HSE06 ΔSCF on r2SCAN+rVV10 geometries gives a Cl atom (bonded to Al) of intact adsorbed AlCl3 on monoclinic ZrO2(-111) hydroxylated to 4.5 bridged OH groups/nm² (coverage 0.75 per nm²) (remark: not checked against measurements; a bond of the surface opens) a Cl 2p3/2 core-level shift (CLS) from the line of Cl bound to Al in gas-phase AlCl3 of -3.77 eV.
HSE06 ΔSCF on r2SCAN+rVV10 geometries gives a Cl atom (bonded to Hf; 4.6 Å above the adsorbate-free surface's top heavy atom) of intact adsorbed HfCl4 on hydroxylated α-quartz SiO2(10-10) with 7.6 vicinal silanol groups per nm² (coverage 0.76 per nm²) (remark: not checked against measurements) a Cl 2p3/2 core-level shift (CLS) from the line of Cl bound to Hf in gas-phase HfCl4 of -1.60 eV.